Computed values

compound	space group	case	theory	remark	result
ordered Ga0.75Al0.25P	No. 215	Fe-for-Ga substitution (FeGa), chemically ordered alloy	HSE06	this method missed its lab check on levels	zero-phonon transition energy for electron capture by the q = 0 defect 1.52 eV; E_rel (e⁻ capture at q = 0) 0.12 eV; vertical emission energy for radiative electron capture by the 0 state 1.41 eV; emission FWHM at room temperature for electron capture in charge state 0 0.18 eV
rhombohedral BaTiO3	No. 160	N-for-O substitution (NO)	r2SCAN with HSE06 band edges	a charge may not be stable; this method missed its lab check on levels	zero-phonon transition energy for electron capture by the q = 0 defect 2.29 eV; E_rel (e⁻ capture at q = 0) 1.11 eV; avg. phonon energy (e⁻ capture at q = 0) 57 meV; Huang–Rhys factor S (lower bound, electron capture, q = 0) 19.4; configuration-coordinate crossing-point barrier for electron capture by the 0 charge state 0.32 eV; emission FWHM at room temperature for electron capture in charge state 0 0.66 eV
ordered Ga0.25Al0.75P	No. 215	W-for-Al substitution (WAl), chemically ordered alloy	DD-RSH-CAM	-	ZPL (h⁺ capture at q = 0) 1.56 eV; reorganisation energy λ for hole capture by a centre of charge 0 0.11 eV; peak photon energy emitted if hole capture by the 0 charge state is radiative 1.44 eV; emission FWHM at room temperature for hole capture in charge state 0 0.18 eV
hexagonal GeO2	-	Sc-for-Ge substitution (ScGe)	DD-RSH-CAM	this method missed its lab check on levels	zero-phonon transition energy for electron capture by the q = 0 defect 4.83 eV; E_rel (e⁻ capture at q = 0) 1.62 eV; avg. phonon energy (e⁻ capture at q = 0) 63 meV; Huang–Rhys factor S (lower bound, electron capture, q = 0) 25.9; configuration-coordinate crossing-point barrier for electron capture by the 0 charge state 1.59 eV; vertical emission energy for radiative electron capture by the 0 state 3.21 eV
MgZn7Se8	F-43m	Nb on Mg's site, an ordered alloy	DD-RSH-CAM	-	zero-phonon transition energy for electron capture by the q = +2 defect 2.46 eV; E_rel (e⁻ capture at q = +2) 0.36 eV; avg. phonon energy (e⁻ capture at q = +2) 27 meV; Huang–Rhys factor S (lower bound, electron capture, q = +2) 13.4; configuration-coordinate crossing-point barrier for electron capture by the +2 charge state 3.04 eV; vertical emission energy for radiative electron capture by the +2 state 2.10 eV